First-principles data

At the r2SCAN level, chalcopyrite MgSiP2 [I-42d] (+1.5% shear strain between [100] and [001]) shows a static permittivity of 10.1.

At the SevenNet-l3i5 (machine-learned potential) level, TaNbCo₃Cu [R3m, No. 160] shows an elastic constant C44 of 45.43 GPa, a Poisson's ratio (Hill average) of 0.369, a longitudinal speed of sound in a polycrystal of 5.226 km/s, a transverse speed of sound in a polycrystal of 2.378 km/s and an elastic Debye temperature of 338.9 K.

At the PBEsol level, Ti2CdC [P63/mmc] shows a phonon-limited resistivity at 300 K of 17.2 μΩ cm.

According to HSE12, LaFeAl4Ge2 [R-3m] has a volume of 19.3 Å³/atom.